Computed values

Compound	System	Functional	θ_O-B-O [deg]
gaseous BMe2(hfac)⁻	doublet, anion of: (hexafluoroacetylacetonato)dimethylborane	ωB97X-D3(BJ)	107